Computed values

formula; functional; remark; result
ZrSSe/HfS2 bilayer; HSE06 with r²SCAN's spin-orbit shift; -; "theoretical band gap of HfS2 2.01 eV; theoretical band gap of ZrSSe 1.38 eV"
HfS3/HfNCl bilayer; HSE06 with r²SCAN's spin-orbit shift; -; "theoretical band gap of HfNCl 3.37 eV; theoretical band gap of HfS3 1.94 eV"
PdSe2 on WSeTe; HSE06 with r²SCAN's spin-orbit shift; -; "theoretical band gap of WSeTe 1.49 eV; theoretical band gap of PdSe2 2.25 eV"
BiTeBr/MgAl2S4 bilayer; HSE06 with r²SCAN's spin-orbit shift; -; "theoretical band gap of MgAl2S4 3.02 eV; theoretical band gap of BiTeBr 1.41 eV"
HgI2/ZrNCl bilayer; HSE06 with r²SCAN's spin-orbit shift; -; "theoretical band gap of ZrNCl 2.88 eV; theoretical band gap of HgI2 2.56 eV"
BiOI/SnSe2 bilayer; HSE06 with r²SCAN's spin-orbit shift; -; "theoretical band gap of SnSe2 1.45 eV; theoretical band gap of BiOI 2.01 eV"
BiITe on PtTeS; HSE06 with r²SCAN's spin-orbit shift; -; "theoretical band gap of PtTeS 1.23 eV; theoretical band gap of BiITe 1.17 eV"
MoS2/SnS bilayer; HSE06 with r²SCAN's spin-orbit shift; -; "theoretical band gap of SnS 2.13 eV; theoretical band gap of MoS2 2.07 eV"
CdBr2/CdPSe3 bilayer; HSE06 with r²SCAN's spin-orbit shift; -; "theoretical band gap of CdPSe3 2.37 eV; theoretical band gap of CdBr2 4.38 eV"
GeBi2Te4/PtS2 bilayer; HSE06 with r²SCAN's spin-orbit shift; -; theoretical band gap of PtS2 2.62 eV
SnS2/W0.5Mo0.5Se2 bilayer; HSE06 with r²SCAN's spin-orbit shift; -; "theoretical band gap of W0.5Mo0.5Se2 1.76 eV; theoretical band gap of SnS2 2.46 eV"
Bi2Te2Se/PtSeTe bilayer; HSE06 with r²SCAN's spin-orbit shift; unreliable, as it has next to no gap; theoretical band gap of PtSeTe 1.13 eV